DFT (r2SCAN) predicts that Sm2Fe2O3Se2 (space group I4/mmm) has a Néel temperature excluding 4f moments of 92 K, a TMF (4f moments excluded) of 251 K, a paramagnetic Curie temperature θp with 4f moments omitted of -81 K, a magnon bandwidth of 46 meV and a fastest spin-wave speed of 12 km/s.